Si-I, Fe–H complex (Feᵢ–Hᵢ), charge 0, spin 3/2, about Cs symmetry, nucleus: Si with 4 Si at 2.34 to 2.35 Å, 4.83 Å from the atom with the most spin / r²SCAN on HSE06 geometries (remark: the isotropic part lacks core polarization) / ²⁹Si isotropic hf coupling (Axx + Ayy + Azz)/3: -12.3 MHz / axial spin-dipolar term b of the ²⁹Si A-tensor (A∥ = a_iso + 2b): -1.95 MHz
zinc blende SiC, N in an interstitial position, 3C polytype, charge 0, spin 1/2, about C2v symmetry, nucleus: Si with 4 C at 1.88 to 1.89 Å, 3.1 Å from the atom with the most spin, mean of 2 alike / r²SCAN on HSE06 geometries (remark: the isotropic part lacks core polarization) / ²⁹Si isotropic hf coupling (Axx + Ayy + Azz)/3: -5.39 MHz / axial spin-dipolar term b of the ²⁹Si A-tensor (A∥ = a_iso + 2b): -0.58 MHz
β-Si₃N₄, Al replacing Si, charge 0, spin 1/2, about Cs symmetry, nucleus: Si with 4 N at 1.72 to 1.74 Å, 4.31 Å from the atom with the most spin, mean of 2 alike / r²SCAN on HSE06 geometries (remark: the isotropic part lacks core polarization) / ²⁹Si isotropic hf coupling (Axx + Ayy + Azz)/3: 1.58 MHz / axial spin-dipolar term b of the ²⁹Si A-tensor (A∥ = a_iso + 2b): -0.13 MHz